Simulation summary

According to DFT-HSE06, monoclinic indium tantalum oxide InTaO3 [C2/m, #12] has a computed band gap of 2.42 eV.

According to r2SCAN+rVV10, (C10H6)(C8H4N2) [P-1] has a computed band gap of 2.72 eV.

According to DFT-HSE06, orthorhombic strontium niobium oxide Sr5Nb5O16 [Pmn21, #31] has a computed band gap of 0.00 eV.

At the DFT-HSE06 level, monoclinic lithium manganese sulfide LiMn2S4 [P2/m, #10] shows a computed band gap of 0.29 eV.

According to DFT-HSE06, monoclinic lithium cobalt chloride Li2CoCl4 [P2/m, #10] has a computed band gap of 4.34 eV.

At the GW (G0W0 from r2SCAN) level, CdAl4P4Se [R3m] shows a computed band gap of 2.66 eV.

According to DFT-r2SCAN, tetragonal Ta4ZnGa intermetallic [P4/mcc, #124] has a computed band gap of 0.00 eV.

According to DFT-HSE06, triclinic barium bismuth neptunium oxide BaBiNpO2 [P1, #1] has a computed band gap of 0.00 eV.

According to DFT-HSE06, monoclinic Ga4GeS7 [Pc, #7] has a computed band gap of 3.27 eV.

At the DFT-r2SCAN level, cubic MgHfCu4 intermetallic [F-43m, #216] shows a computed band gap of 0.00 eV.

According to DFT-HSE06, triclinic TlW(PO4)2 [P-1, #2] has a computed band gap of 1.56 eV.

At the DFT-HSE06 level, RbPaPuO6 [Imma] shows a computed band gap of 2.31 eV.

According to DFT-HSE06, triclinic PtGe3P2 [P1, #1] has a computed band gap of 0.43 eV.

At the DFT-HSE06 level, tetragonal silver mercury oxide Ag2HgO4 [I41/a, #88] shows a computed band gap of 1.90 eV.

According to DFT-r2SCAN, rhombohedral MgAg8Ga6 intermetallic [R-3, #148] has a computed band gap of 0.00 eV.

According to DFT-HSE06, monoclinic Cs2ZrBr4F2 [C2/m, #12] has a computed band gap of 4.15 eV.

According to DFT-r2SCAN, tetragonal Mg4Pt15In intermetallic [P4/mmm, #123] has a computed band gap of 0.00 eV.

At the GW (G0W0 from r2SCAN) level, ZnPdF6 [R-3] shows a computed band gap of 4.57 eV.

According to DFT-HSE06, rhombohedral Ni3Fe2Sb(PO4)6 [R3, #146] has a computed band gap of 0.00 eV.

According to DFT-r2SCAN, orthorhombic calcium europium gold germanide CaEuAu2Ge2 [Imm2, #44] has a computed band gap of 0.00 eV.

At the DFT-HSE06 level, triclinic C6H16B10 [P-1, #2] shows a computed band gap of 5.37 eV.

At the GW (G0W0 from r2SCAN) level, rhombohedral YBi(BO3)2 [R-3, #148] shows a computed band gap of 5.93 eV.

According to DFT-HSE06, rhombohedral strontium silver bismuth oxide Sr3AgBiO6 [R-3c, #167] has a computed band gap of 2.59 eV.

According to DFT-HSE06, triclinic LiAg2IBr6 [P1, #1] has a computed band gap of 1.40 eV.

At the DFT-HSE06 level, AuCrGeSe3 [Cmcm] shows a computed band gap of 0.83 eV.

At the DFT-HSE06 level, Mn3Cr2Nb(PO4)6 [P1] shows a computed band gap of 1.50 eV.

According to DFT-HSE06, hexagonal calcium tin oxide Ca2Sn3O8 [P63mc, #186] has a computed band gap of 3.92 eV.

At the DFT-HSE06 level, Sr8As5Br [I-4] shows a computed band gap of 1.88 eV.

According to DFT-HSE06, monoclinic Y4N2SeS2 [C2/m, #12] has a computed band gap of 2.27 eV.

At the DFT-r2SCAN level, monoclinic barium fluoride Ba3F8 [Cm, #8] shows a computed band gap of 1.50 eV.

At the DFT-r2SCAN level, Ti3PdC2 [P63/mmc] shows a computed band gap of 0.00 eV.

According to DFT-HSE06, monoclinic MgSb2F8 [C2/m, #12] has a computed band gap of 5.34 eV.